RPBE ΔSCF on r²SCAN+rVV10 geometries predicts that an N atom (bonded to 2 H and N, and to Mo of the surface; one of 2 alike) of intact adsorbed N2H4 on Mo(110), with half a layer of O in threefold hollows (2×1) (coverage 0.89 per nm²) has a core-level N 1s binding energy (from the Fermi level, calibrated to one measured line) of 401.15 eV.
r²SCAN ΔSCF on HSE06 geometries gives the mean line of the regular N atoms inside the amorphous Si3N4 in a stack of a-Al2O3 on a-Si3N4 (remark: one small model of the interface) a core-level N 1s binding energy (from the valence band maximum of amorphous Si3N4, calibrated to one measured line) of 396.55 eV.
r²SCAN ΔSCF on r²SCAN+rVV10 geometries gives a surface N atom (bonded to 3 H and Hf; donating an H bond to O; 0.9 Å above the adsorbate-free surface's top heavy atom) beside reacted acetylacetone (enol) (split into C5H7O2 (on Hf) and H (on N)) on aminated (001) surface of monoclinic HfO2 with 3.8 bridging NH2 and 3.8 bridging OH groups per nm² (at a coverage of 0.95/nm²) (remark: its lab check passed, but had no case like this; the surface is metastable, as it has a lower form; other products may be lower) a core-level N 1s binding energy (from the vacuum level of the adsorbate-free surface, calibrated to one measured line) of 405.01 eV.
RPBE ΔSCF on r²SCAN+rVV10 geometries gives an N atom (in C11H22HfN3; bonded to 2 C and Hf, and to Ru of the surface) of reacted HfCp(NMe2)3 (split into C11H22HfN3 (on Al and Ru) and H (on Ru)) on clean RuAl(110) (at a coverage of 1.00/nm²) (remark: its lab check passed, but had no case like this; other products may be lower) a core-level N 1s binding energy (from the Fermi level, calibrated to one measured line) of 398.30 eV.
PBEsol ΔSCF on HSE06 geometries gives an added N atom (bonded to 1 H at 1.02 Å, 2 Zn at 1.91 to 1.93 Å and 1 In at 2.12 Å; 1.1 Å into the amorphous InGaZnO4 from the interface) at N on O's site with added H (charge 0; 0.6 Å into the amorphous InGaZnO4 from the interface) in a stack of a-SiO2/a-InGaZnO4 stack (model 2) (remark: atoms' shifts narrowly missed their lab check; one small model of the interface) a core-level N 1s binding energy (from the valence band maximum of amorphous InGaZnO4, calibrated to one measured line) of 395.90 eV.
PBEsol ΔSCF on r²SCAN+rVV10 geometries gives a surface N atom (bonded to 2 H and Si, and to Zr of the adsorbate; donating 2 H bonds to N; 0.8 Å below the adsorbate-free surface's top heavy atom) beside intact adsorbed ZrCp(NMe2)3 on amorphous Si3N4 with 4.3 NH2 and 4.3 NH per nm² (coverage 0.86 per nm²) (remark: its lab check passed, but had no case like this; one small patch, and a learned potential made the glass; the surface is metastable, as it has a lower form; partly dissociated, with a bond stretched by over 18%; a bond of the surface opens) a core-level N 1s binding energy (from the vacuum level of the adsorbate-free surface, calibrated to one measured line) of 402.65 eV and a core-level N 1s binding-energy shift (relative to the substrate's own line) of 1.48 eV.
RPBE ΔSCF on r²SCAN+rVV10 geometries gives an N atom (bonded to 2 C and Zr; one of 2 alike) of intact adsorbed ZrCp(NMe2)3 on (0001) face of ruthenium with 25% of its hcp hollows filled by oxygen in a 2×2 superstructure (at a coverage of 0.99/nm²) (remark: its lab check passed, but had no case like this; the hole is probably overscreened in this small cell) a core-level N 1s binding energy (from the Fermi level, calibrated to one measured line) of 397.67 eV.
RPBE ΔSCF on r²SCAN+rVV10 geometries predicts that an N atom (bonded to 2 C and Sn; one of 3 alike) of gaseous tris(dimethylamido)(methyl)tin (SnMe(NMe2)3) (isolated gas-phase molecule) has a core-level N 1s binding energy (from the vacuum level, calibrated to one measured line) of 403.19 eV and a core-level N 1s binding-energy shift (relative to N bonded to 3 H in gaseous NH3) of -2.33 eV.
r²SCAN ΔSCF on r²SCAN+rVV10 geometries gives an N atom (in C8H25MoN4; bonded to 2 C and Mo; one of 2 alike) of reacted Mo(NMe2)4 (turned into C8H25MoN4 (with H from the slab, on O)) on a-Al2O3 (7.2 OH/nm²) (at a coverage of 0.90/nm²) (remark: its lab check passed, but had no case like this; one small patch, and a learned potential made the glass; the surface is metastable, as it has a lower form; other products may be lower) a core-level N 1s binding energy (from the vacuum level of the adsorbate-free surface, calibrated to one measured line) of 403.91 eV.
r²SCAN ΔSCF on r²SCAN+rVV10 geometries gives an N atom (in C10H26HfN3; bonded to 2 C and Hf; one of 2 alike) of the adsorbed product of the step O-Hf(NEt2)3* → O-Hf(NHEt)(NEt2)2* + CH2=CH2 (earlier: Hf(NEt2)4 binds at O-H and loses NEt2 as HNEt2) on hydroxylated α-cristobalite SiO2(101) (single silanols, 4.9 OH/nm²) (at a coverage of 0.61/nm²) (remark: its lab check passed, but had no case like this; the product may have lower forms) a core-level N 1s binding energy (from the vacuum level of the adsorbate-free surface, calibrated to one measured line) of 402.65 eV.
r²SCAN ΔSCF on HSE06 geometries gives an N atom (bonded to 1 H at 1.01 Å and 2 Si at 1.70 to 1.71 Å; 1.9 Å into the amorphous SiO2 from the interface) in a stack of nitrided SiO2/Si(001) (remark: atoms' shifts narrowly missed their lab check; one small model of the interface) a core-level N 1s binding energy (from the valence band maximum of Si, calibrated to one measured line) of 398.03 eV.
r²SCAN ΔSCF on r²SCAN+rVV10 geometries predicts that a surface N atom (bonded to 5 Ti, and to Hf of the adsorbate; 0.1 Å above the adsorbate-free surface's top heavy atom) beside intact adsorbed Hf(NMe2)4 on bare TiN(100) (coverage 0.86 per nm²) (remark: its lab check passed, but had no case like this) has a core-level N 1s binding energy (from the Fermi level, calibrated to one measured line) of 397.21 eV, a core-level N 1s binding-energy shift (relative to the substrate's own line) of 0.00 eV, an initial-state part of the N 1s shift (relative to the substrate's own line) of 0.03 eV and a final-state (screening) part of the N 1s shift (relative to the substrate's own line) of -0.03 eV.